Ca2PdAl3 in P63/mmc, Na substituting for Ca, 1 in 12 / rev-vdW-DF2 (remark: doubtful: it includes the strain energy of another functional's geometry) / energy of substitution: 0.97 eV
TaV₃Ga₂C₂ in P3m1, substitutional iron impurity at the vanadium site (Fe_V) (site 1 of 3), doped with 8.33% iron / TM / average DOS within approximately ±0.4 eV of the Fermi level: 0.555 states/eV per atom / DOS spin polarization near E_F: -2.11 % / maximum local spin moment: 1.909 μB
Ta₂RuCo₅ in Cmmm, substitutional palladium impurity at the ruthenium site (Pd_Ru), 1 out of 4 / DFT-PBEsol / energy of substitution: -0.24 eV
Nb2RuB2 in P4/mnc, Ga substituting for B, 1 in 16 / BEEF-vdW / average DOS within approximately ±0.4 eV of the Fermi level: 0.572 states/eV per atom
MgNi₆In₅ in C2/m / DFT-HSE06 (remark: doubtful: it includes the strain energy of another functional's geometry) / formation energy: -0.23 eV per atom
WMn₂Si in P4/mmm, neutral tungsten vacancy defect (Vac_W), calculated in a cell of 32 atoms / rev-vdW-DF2 / calculated HOMO-LUMO energy gap ΔE_HL: 0.000 eV
Mg8La, (110) film, about 14 Å thick ({100} on the underlying cubic axes) / HSE03+SOC / average DOS within approximately ±0.2 eV of the Fermi level: 0.553 states/eV per atom
(100)-oriented Ni₂InSn₂ surface in Pmmn, t_film = 4.4 Å / DFT-r2SCAN / average DOS within approximately ±0.2 eV of the Fermi level: 0.628 states/eV per atom
Ge₂N₂O in Cmc2₁, substitutional rhenium impurity at the germanium site (Re_Ge), doped with 25% rhenium / GW (G₀W₀@r2SCAN) (remark: doubtful) / calculated maximum bandgap in the neighbourhood of the Fermi energy: 1.723 eV
Ta₂GaC MAX phase in P6₃/mmc, substitutional silver impurity at the tantalum site (Ag_Ta), 1 out of 16 / MACE-MPA-0 (machine-learned potential) / energy of substitution: 2.86 eV
(010)-oriented CoMnS₃ surface in P2₁/m, t_film = 9.8 Å / WC (remark: doubtful) / average DOS within approximately ±0.2 eV of the Fermi level: 0.587 states/eV per atom / DOS spin polarization near E_F: -7.29 % / maximum local spin moment: 2.251 μB
ordered K₀.₂₅Na₁.₇₅O in P3m1 / WC (remark: doubtful: it includes the strain energy of another functional's geometry) / ΔH_mix relative to Na₂O (P3̄m1) and K₂O (P3̄m1): -1.852 meV/atom
ZrSn₄S₁₀, substitutional phosphorus impurity at the sulfur site (P_S) (site 2 of 5) in a sheet, 1 out of 20 / TM (remark: doubtful: it includes the strain energy of another functional's geometry) / energy of substitution: 2.42 eV
ordered MoS₀.₅Se₁.₂₅Te₀.₂₅ in P3m1 / r2SCAN+rVV10 / cell length a: 3.301 Å / lattice parameter c: 26.16 Å
In2PSb in I-42d / PET-OMat-S (machine-learned potential) / C44: 34.12 GPa / Poisson's ratio ν_H in the Hill approximation: 0.274 / calculated Vickers hardness (empirical relation): 3.704 GPa / longitudinal sound velocity v_l (polycrystalline): 3.925 km/s / polycrystalline transverse sound velocity: 2.191 km/s / θ_D from the mean sound velocity: 231.0 K
(110)-oriented YbVO₄ surface in I4₁/amd, t_film = 9.9 Å / DFT-PBEsol (remark: doubtful; 4f levels left out) / electron affinity (EA): 5.05 eV